DFT results

| Compound | Case | Theory | Remark | Result |
|---|---|---|---|---|
| Ge(111), with one H on each top Ge atom | etch step (*Ge)SiH(OH)2 + H2O(g) → *GeH + SiH(OH)3(g) (H2O breaking the last Si-Ge back bond), 1.25 nm² cell | HSE06-D3(BJ)//r2SCAN+rVV10 | its k-points omit Γ, so the gap may be too wide | calculated gap of the thin slab with its surface states (before the step) 1.82 eV; highest occupied level of the slab (before the step, relative to vacuum) -5.21 eV; lowest unoccupied level of the slab (before the step, relative to vacuum) -3.40 eV; calculated gap of the thin slab with its surface states (at the transition state) 1.79 eV; calculated gap of the thin slab with its surface states (after the step, with any gaseous product gone) 1.82 eV; highest occupied level of the slab (after the step, with any gaseous product gone, relative to vacuum) -4.87 eV |
| α-cristobalite SiO2(101) surface with 4.9 single silanols/nm² | etch step (*O)2HfF2 + HF(g) → (*O)HfF3 + *OH (HF breaking the Hf-O back bond; once the site has reacted with 1 HF; Hf in place of the reacting Si atom; the site also has a dative bond to *OH), computational cell spanning 1.63 nm² in the surface plane | HSE06-D3(BJ)//r2SCAN+rVV10 | the path runs on past a lower adduct | calculated gap of the thin slab with its surface states (with the products adsorbed) 7.57 eV |